DFT results

| Crystal | Method | Remark | Result |
|---|---|---|---|
| Si2N2O(010)–Bi(0001) interface | r2SCAN+rVV10 | this method failed its lab check | ideal work of separation (W_sep) 0.46 J m-2; W_ad (capped at 2γ_metal) 0.46 J m-2 |
| 1:2 ordered perovskite Ba3MgNb2O9(11-20) deposited on wolframite-type ZnWO4(110) | r2SCAN+rVV10 with HSE06 band edges | - | valence band offset ΔE_v (positive if lower in ZnWO4) 0.91 eV; conduction band offset ΔE_c (positive if lower in ZnWO4) 0.82 eV |